Calculated properties

| crystal | symmetry | system | functional | remark | result |
|---|---|---|---|---|---|
| diamond cubic Si | No. 227 | Pt–B complex (Pt_Si–B_Si), net spin 1 μB at charge 0 and 0 μB at charge -1 | HISS | this method missed its lab check | acceptor ionization energy (0/-) 0.90 eV; trap depth Ec − Et (0/-) 0.52 eV |
| one Re atom on free-standing monolayer 1H-MoSe2 with a vacancy of one Mo and three of its Se neighbours (cut from the upper face) | - | - | r2SCAN+rVV10 | not checked against measurements; the atom falls into the opening, which then holds it; a hop in from further out wasn't calculated; leaving the opening costs more | permeation barrier through the sheet from the upper side, relative to the adsorption site where the atom lands 0.00 eV; permeation barrier through the sheet from the lower side, relative to the adsorption site where the atom lands 0.00 eV |
| α-Al2O3 | - | vacancy–La complex (Vac_O–La_Al), net spin 0 μB at charge +2 and 1 μB at charge +1, in a metastable form at charge +1 | HSE06 | from an extrapolated curve; such barriers missed their lab check, and real ones can be far lower | classical electron capture barrier at charge +2 from the configuration coordinate diagram 1.06 eV |
| amorphous indium gallium oxide with an atomic In:Ga ratio of 1:5 | - | Ga atom (bonded to 4 O; to 5 O without the defect; 2.37 Å from the defect) at an O vacancy (charge 0; the missing O was bonded to 3 Ga; nearest metals Ga at 1.9 Å, Ga at 2.2 Å, Ga at 2.4 Å, Ga at 2.6 Å and Ga at 3.9 Å) | r2SCAN | such values missed their lab check; a learned potential made the glass | ⁷¹Ga quadrupolar coupling constant C_Q 27.0 MHz; quadrupole asymmetry parameter η 0.36 |
| an adlayer of CH2CHCH2 on Ir(100) | - | 1.19 nm² cell | r2SCAN+rVV10//rev-vdW-DF2 | at best metastable in rev-vdW-DF2; a forced packing, past saturation | ΔEf per adsorbate at 5.9 nm^-2 vs. CH4(g) and H2(g), mean 2.40 eV |
| GaN(0001) partially Cl-terminated, 3 Cl to every 4 top-layer Ga | - | one impact of a neutral 35 eV Ar atom, incident along the normal, aimed at a point 0.1 Å from the middle of the widest gap between the top atoms, on a line that passes 0.89 Å from Ga 0.1 Å below the top and 0.96 Å from N 0.7 Å below the top, slab at 0 K | r2SCAN+rVV10 on r2SCAN geometries | not checked against measurements; a longer run might end differently; one trajectory, not a mean; too near zero to tell its sign | permanent energy change of the relaxed substrate and any sputtered or scattered species at rest, referenced to the unbombarded substrate and free projectile 0.01 eV |
| β-Ga2O3 | C2/m | interstitial C, charge +4, no free-carrier scattering, averaged over directions | HSE06 (partly with r2SCAN force constants) + T-matrix and Boltzmann transport | the same calculation in r2SCAN missed its lab check on dopants that give free carriers; the defect's scattering is probably a little low; rough, as a distortion around the defect is nearly unstable | defect density threshold for 10% suppression of κph at T = 300 K 6.9e+18 per cm³; defect density threshold for 50% suppression of κph at T = 300 K 1.2e+20 per cm³ |
| amorphous In-Ga oxide (In:Ga = 1:2) | - | O atom (neighbours Ga at 1.80 Å (which has 4 O), Ga at 1.92 Å (4 O), In at 2.22 Å (6 O); 3.12 Å from the defect) at an O vacancy (charge 0; the missing O was bonded to 3 Ga; nearest metals Ga at 1.5 Å, Ga at 1.6 Å, Ga at 2.6 Å, In at 3.1 Å and Ga at 3.4 Å), 1 eV broadening, energy scale calibrated to ZnO's measured peak | LAK with a full core hole on r2SCAN geometries | such values missed their lab check; a learned potential made the glass | O K-edge onset energy (σ = 0.25 Mb) 532.35 eV; intensity-weighted mean energy of the O K-edge absorption (528–548 eV) 538.67 eV; O K-edge NEXAFS peak position (1st of 3) 534.0 eV; position of the 2nd of 3 oxygen K-edge absorption peaks 538.1 eV; E_peak (O K-edge absorption, peak 3 of 3) 547.0 eV |
| substitutional Y on the Hf site in an a-HfO2/a-SiO2 stack between TiN(001) electrodes with an excess of 1.7 O per nm² | - | 2.6 Å from the electrode's outer plane at interface 1 (with the amorphous HfO2), at a site bonded to 1 N + 6 O, 8.6×10¹³ per cm² | r2SCAN | one site in one model | Bader charge transfer from defect to electrode, in electrons gained by the electrode -0.49; nearest-neighbor distance of the Y atom, to O 2.150 Å; charge state of the Y atom by Bader charge partitioning 2.18 e |
| gaseous MgPhCl | - | name: chloro(phenyl)magnesium | binary-encounter-Bethe (BEB) theory on G0W0 levels//ωB97X-D3(BJ) | not checked against measurements | energy of the electron-impact ionisation cross-section maximum 66 eV |
| amorphous SiO2 with surface densities of 2.1 OSi(CH3)3 and 2.1 OH per nm² | - | O atom (in O2; bonded to O, and to C of the surface) of reacted O2 (turned into CH3O2 (with CH3 from the slab, on Si)), coverage 0.69 per nm² | r2SCAN on r2SCAN+rVV10 geometries | one small patch, and a learned potential made the glass; the surface is metastable, as it has a lower form; other products may be lower | Bader atomic charge q(O) in the electronic ground state -0.62 e |
| the aqueous cleavage of the Si-O bond of Si(C2H5)(CH3)2-OSiH3 (a cluster model of a silylated oxide or low-k film) by OH⁻ | - | 3 further explicit waters, etchant at 1 mol/L, associative path | ωB97M-V/SMD//B3LYP-D4 | this method missed its lab check | Eel(reactant complex) − Eel(separated reactants) -28.6 kJ mol⁻¹; electronic energy ΔE of the first TS (formation of the silicon-oxygen bond) with the isolated reactants as zero 1.2 kJ mol⁻¹; electronic energy of the intermediate (IM, adduct) relative to the separated-reactant asymptote -10.0 kJ mol⁻¹; electronic energy of TS2 (Si-O bond cleavage) relative to the separated reactants -9.0 kJ mol⁻¹; electronic energy of the post-reactive complex measured from the reactants at infinite separation -65.2 kJ mol⁻¹ |
| Si–N bond cleavage by aqueous OH⁻ in the silicon nitride cluster model Si(OH)3-NHSiH3 | - | 6 further explicit waters, etchant at 1 mol/L, an alternative to the lowest path found, associative path | PBE0-D3(BJ)/SMD//B3LYP-D4 | this method missed its lab check; ωB97M-V's Si-N barriers are far below those from measured etch rates | largest free energy barrier at 25 °C measured from the reactants or any preceding minimum 65.3 kJ mol⁻¹ |
| complex of one oxygen vacancy and 2 hydrogen atoms near the interface of amorphous Al2O3 with the β-Ga2O3(-201) substrate | - | 3.3 Å into the β-Ga2O3 from interface 1 | HSE06 | one site in one model; the passivant doesn't stay bonded at the defect; not checked against measurements | binding energy (positive if bound) relative to 2 free H atoms (Fermi level at the VBM of β-Ga2O3) 9.41 eV |
| splitting of Al(CH3)2Cl* into Al(CH3)Cl* and CH3* on the aluminum-terminated (001) face of theta-CuAl2 after preadsorption of 8.2 chlorine atoms per square nanometer | - | 1.46 nm² cell | rev-vdW-DF2 | this method missed its lab check on clean surfaces' barriers; the surface itself rearranges; the layer rearranges into a higher form than its reference, and a lower one may exist; only an estimate, as no saddle converged; it binds differently on the clean surface | change in apparent activation energy relative to the clean surface, both measured from the gas phase 2.42 eV |
| non-crystalline Si2N2O with 1.7 NH2, 3.4 OH and 3.4 NH terminations per nm² | - | O atom (in HO2; bonded to H and O; accepting an H bond from O, donating an H bond to N) of the adsorbed product of the step NH2* + H2O2 → OOH* + NH3, coverage 0.85 per nm² | HSE06 ΔSCF on r2SCAN+rVV10 geometries | its lab check passed, but had no case like this; one small patch, and a learned potential made the glass; the surface is metastable, as it has a lower form; the product may have lower forms; less sure, as electrons probably drifted into a level that the hole pulls down | O 1s BE (vs. E_vac of the adsorbate-free surface, one-point calibration to experiment) 538.74 eV; binding energy offset of the oxygen 1s photoemission peak from the substrate's own peak 2.42 eV |